Y2GaPb5 (P4/mmm) by r2SCAN => highest vibration at Γ, without the longitudinal shift 136 cm⁻¹, lowest optical vibration 37 cm⁻¹, frequency of Y in step with its own copies 100 cm⁻¹